Calculated properties

Crystal	Symmetry	Theory	E<sub>form</sub> [eV/atom]
BRe<sub>2</sub>V	#63	DFT (r2SCAN)	-0.41